Formula  Symmetry  Case  Theory  Remark  Result
PtFe₂Mn₃  P3m1  -  r²SCAN  not the ground state  polycrystalline transverse sound velocity 2.128 km/s; θ_D from elastic constants 292.6 K
Sc₂S₂Te  Immm  -  rev-vdW-DF2  -  polycrystalline transverse sound velocity 2.953 km/s; θ_D from elastic constants 335.1 K
Sn₂Ta  P6₄22  -  r²SCAN  -  polycrystalline transverse sound velocity 2.603 km/s; θ_D from elastic constants 314.1 K
LiSr2AgP2  Amm2  -  PET-OMat-S (machine-learned potential)  -  polycrystalline transverse sound velocity 2.913 km/s; θ_D from elastic constants 336.5 K
UAs₂  P4/nmm  -  GGA-PBEsol  -  polycrystalline transverse sound velocity 2.475 km/s; θ_D from elastic constants 300.9 K
IrCs₂F₆  P-3m1  -  GGA-PBEsol  -  polycrystalline transverse sound velocity 1.276 km/s; θ_D from elastic constants 160.7 K
Co4LiIn3  P4/mmm  -  r²SCAN  -  polycrystalline transverse sound velocity 2.487 km/s; θ_D from elastic constants 340.1 K
NiFe₂B₂  P4/mbm  -  LDA  doubtful  polycrystalline transverse sound velocity 4.158 km/s; θ_D from elastic constants 693.8 K
Al₂In₃P₄As  Imm2  -  GGA-PBEsol  -  polycrystalline transverse sound velocity 2.923 km/s; θ_D from elastic constants 337.6 K; directionally averaged hole effective mass (harmonic mean) 0.204 m0
Al₃AgEu  I4mm  -  HSE  -  polycrystalline transverse sound velocity 2.671 km/s; θ_D from elastic constants 317.9 K
VTiO₄  Pmmm  -  MACE-MPA-0 (machine-learned potential)  -  polycrystalline transverse sound velocity 4.292 km/s; θ_D from elastic constants 652.4 K
Al₅Ir₂Co₂Rh  P4/mmm  at the lattice parameters of RhCo₂Ni₂Al₅  r²SCAN  -  polycrystalline transverse sound velocity 3.840 km/s; θ_D from elastic constants 557.6 K
CrTl₂F₆  P-3m1  -  GGA-PBEsol  -  polycrystalline transverse sound velocity 1.107 km/s; θ_D from elastic constants 149.0 K
K2AgAuSe2  C2/m  on the lattice of K2AgAuS2  GGA-PBEsol  -  polycrystalline transverse sound velocity 1.327 km/s; θ_D from elastic constants 149.2 K
Mg4CoCu3  P4/mmm  -  r²SCAN  -  polycrystalline transverse sound velocity 3.076 km/s; θ_D from elastic constants 412.1 K
In₂ZrHf₃C₂  P-6m2  -  PET-OMat-S (machine-learned potential)  -  polycrystalline transverse sound velocity 2.818 km/s; θ_D from elastic constants 354.8 K